| Crystal | System | Method | Shortest Cl(adsorbate)-Mo(surface) bond length [angstrom] |
|---|---|---|---|
| ClF$_3$ on Mo(110) precovered with 0.5 ML O in threefold hollow sites, (2×1) cell | coverage 0.89 per nm², reacted: split into Cl (on Mo) and 3 × F (on Mo), 3 Cl-F bonds opened | vdW-DF2 | 2.54 |